Computed values

## MgNi2O4 in #88, ferromagnetic configuration
LDA results
near-Fermi-level density of states (DOS, window half-width ≈ 0.4 eV): 0.398 states/eV per atom
spin polarization ratio near the Fermi energy: 64.49 %
highest spin magnetic moment among all atomic sites: 0.715 Bohr magnetons

## Hf3ZrS5Te3 in #156
rev-vdW-DF2 results
average volume per atom: 24.9 Å³ per atom